DFT results

A neutral vacant P site in HfV2P [#63] (24-atom supercell) was studied in PBEsol+DMFT, where its highest long-lived on-site d-electron moment in the paramagnetic (PM) phase equals 0.269 μB and its largest instantaneous d-shell magnetic moment equals 1.911 μB.

Within PBEsol+DMFT, Co2PtNi2 [#12] is found to have a highest long-lived on-site d-electron moment in the paramagnetic (PM) phase of 1.103 μB, a largest instantaneous d-shell magnetic moment of 1.720 μB and a quasiparticle mass enhancement of 2.491.

The (010) surface of IrNi5 [Amm2] (3.8 Å film) was studied in PBEsol+DMFT, where its highest long-lived on-site d-electron moment in the paramagnetic (PM) phase equals 0.717 μB, its largest instantaneous d-shell magnetic moment equals 1.060 μB and its quasiparticle mass enhancement equals 2.525.

Within PBEsol+DMFT, the (101) face of Co2PtNi2Al5 [#123] (5.5-Å-thick slab) is found to have a highest long-lived on-site d-electron moment in the paramagnetic (PM) phase of 0.979 μB, a largest instantaneous d-shell magnetic moment of 1.589 μB and a quasiparticle mass enhancement of 2.053.

Within PBEsol+DMFT, the (110) face of CoNi4 [#87] (3.9-Å-thick slab) is found to have a highest long-lived on-site d-electron moment in the paramagnetic (PM) phase of 1.450 μB, a largest instantaneous d-shell magnetic moment of 1.800 μB and a quasiparticle mass enhancement of 3.639.

Within PBEsol+DMFT, the (100) face of YFeIrSi2 [#119] (6.0-Å-thick slab) is found to have a highest long-lived on-site d-electron moment in the paramagnetic (PM) phase of 1.703 μB, a largest instantaneous d-shell magnetic moment of 2.213 μB and a quasiparticle mass enhancement of 2.745.

A neutral vacant Mo site in Ni2Mo3O8 [#186] (26-atom supercell) was studied in PBEsol+DMFT, where its highest long-lived on-site d-electron moment in the paramagnetic (PM) phase equals 1.900 μB and its largest instantaneous d-shell magnetic moment equals 1.934 μB.

FeB [#63] was studied in PBEsol+DMFT, where its highest long-lived on-site d-electron moment in the paramagnetic (PM) phase equals 0.800 μB and its largest instantaneous d-shell magnetic moment equals 1.839 μB.

Within PBEsol+DMFT, Na substituting for Ti in L12 TiAl3 [Pm-3m] (1 in 8) is found to have a highest long-lived on-site d-electron moment in the paramagnetic (PM) phase of 0.196 μB and a largest instantaneous d-shell magnetic moment of 1.673 μB.

Hf2CrIn [#123] was studied in PBEsol+DMFT, where its highest long-lived on-site d-electron moment in the paramagnetic (PM) phase equals 0.295 μB, its largest instantaneous d-shell magnetic moment equals 1.876 μB and its quasiparticle mass enhancement equals 1.194.

Within PBEsol+DMFT, FeRh5Ga4 [#123] is found to have a highest long-lived on-site d-electron moment in the paramagnetic (PM) phase of 2.987 μB and a largest instantaneous d-shell magnetic moment of 3.112 μB.

Within PBEsol+DMFT, the (001) face of ScFe4Si2 [#136] (5.6-Å-thick slab) is found to have a highest long-lived on-site d-electron moment in the paramagnetic (PM) phase of 1.567 μB, a largest instantaneous d-shell magnetic moment of 2.239 μB and a quasiparticle mass enhancement of 2.987.

Ir at the Rh position in CrRh2Se4 [#2] (substitution level 1/8) was studied in PBEsol+DMFT, where its highest long-lived on-site d-electron moment in the paramagnetic (PM) phase equals 3.781 μB and its largest instantaneous d-shell magnetic moment equals 3.945 μB.

Within PBEsol+DMFT, Sn at the Ni position in Ni2SiO4 [#227] (substitution level 1/8) is found to have a highest long-lived on-site d-electron moment in the paramagnetic (PM) phase of 1.894 μB and a largest instantaneous d-shell magnetic moment of 1.926 μB.

Hf6MnAs2 [#189] was studied in PBEsol+DMFT, where its highest long-lived on-site d-electron moment in the paramagnetic (PM) phase equals 0.547 μB, its largest instantaneous d-shell magnetic moment equals 1.986 μB and its quasiparticle mass enhancement equals 1.167.

Within PBEsol+DMFT, the (110) face of FePt4 [#87] (4.3-Å-thick slab) is found to have a highest long-lived on-site d-electron moment in the paramagnetic (PM) phase of 2.969 μB and a largest instantaneous d-shell magnetic moment of 3.103 μB.

Within PBEsol+DMFT, the (001) face of Cu4MnSe4 [#121] (5.6-Å-thick slab) is found to have a highest long-lived on-site d-electron moment in the paramagnetic (PM) phase of 3.738 μB and a largest instantaneous d-shell magnetic moment of 3.889 μB.

Sn2MnTe4 [#12] was studied in PBEsol+DMFT, where its highest long-lived on-site d-electron moment in the paramagnetic (PM) phase equals 3.692 μB and its largest instantaneous d-shell magnetic moment equals 3.820 μB.

Within PBEsol+DMFT, a neutral vacant Se site (site 1 of 3) in TiPtSe3Te [#156] (24-atom supercell) is found to have a highest long-lived on-site d-electron moment in the paramagnetic (PM) phase of 0.483 μB and a largest instantaneous d-shell magnetic moment of 1.555 μB.

ordered W0.5Mo0.5Ge2 [#123] was studied in PBEsol+DMFT, where its highest long-lived on-site d-electron moment in the paramagnetic (PM) phase equals 0.019 μB, its largest instantaneous d-shell magnetic moment equals 1.710 μB and its quasiparticle mass enhancement equals 1.039.

Within PBEsol+DMFT, Fe at the Ca position in davemaoite (CaSiO3) [#221] (substitution level 1/8) is found to have a highest long-lived on-site d-electron moment in the paramagnetic (PM) phase of 3.926 μB and a largest instantaneous d-shell magnetic moment of 3.935 μB.

PtNiSi [#129] was studied in PBEsol+DMFT, where its highest long-lived on-site d-electron moment in the paramagnetic (PM) phase equals 0.000 μB, its largest instantaneous d-shell magnetic moment equals 0.948 μB and its quasiparticle mass enhancement equals 1.083.

Ni at the Co position in CoPtF6 [#148] (substitution level 1/4) was studied in PBEsol+DMFT, where its highest long-lived on-site d-electron moment in the paramagnetic (PM) phase equals 2.893 μB and its largest instantaneous d-shell magnetic moment equals 2.915 μB.

The (010) face of orthorhombic Ti3Sn (5.2-Å-thick slab) was studied in PBEsol+DMFT, where its highest long-lived on-site d-electron moment in the paramagnetic (PM) phase equals 0.736 μB, its largest instantaneous d-shell magnetic moment equals 1.808 μB and its quasiparticle mass enhancement equals 1.522.

The (11-20) face of SrNbO3 [#167] (5.7-Å-thick slab) was studied in PBEsol+DMFT, where its highest long-lived on-site d-electron moment in the paramagnetic (PM) phase equals 0.458 μB, its largest instantaneous d-shell magnetic moment equals 1.506 μB and its quasiparticle mass enhancement equals 1.529.

Within PBEsol+DMFT, the (10-10) face of C14 HfFe2 (4.2-Å-thick slab) is found to have a highest long-lived on-site d-electron moment in the paramagnetic (PM) phase of 2.043 μB and a largest instantaneous d-shell magnetic moment of 2.462 μB.

Within PBEsol+DMFT, Zr2Ir2CoNiAl2 [#115] is found to have a highest long-lived on-site d-electron moment in the paramagnetic (PM) phase of 0.752 μB, a largest instantaneous d-shell magnetic moment of 1.539 μB and a quasiparticle mass enhancement of 1.851.

Within PBEsol+DMFT, a sheet of NbTe2 [P-6m2] (1 layer) is found to have a highest long-lived on-site d-electron moment in the paramagnetic (PM) phase of 0.350 μB, a largest instantaneous d-shell magnetic moment of 1.761 μB and a quasiparticle mass enhancement of 1.249.

The (010) surface of LaNiO3 [C2/c] (8.2 Å film) was studied in PBEsol+DMFT, where its highest long-lived on-site d-electron moment in the paramagnetic (PM) phase equals 0.811 μB, its largest instantaneous d-shell magnetic moment equals 1.381 μB and its quasiparticle mass enhancement equals 4.767.

Within PBEsol+DMFT, MgNi3F8 [#166] is found to have a highest long-lived on-site d-electron moment in the paramagnetic (PM) phase of 1.933 μB and a largest instantaneous d-shell magnetic moment of 1.950 μB.

Within PBEsol+DMFT, the (001) face of CrAl2 [#141] (17.3-Å-thick slab) is found to have a highest long-lived on-site d-electron moment in the paramagnetic (PM) phase of 3.686 μB and a largest instantaneous d-shell magnetic moment of 3.873 μB.

Within PBEsol+DMFT, Fe2NiAs [I-4] is found to have a highest long-lived on-site d-electron moment in the paramagnetic (PM) phase of 1.968 μB and a largest instantaneous d-shell magnetic moment of 2.430 μB.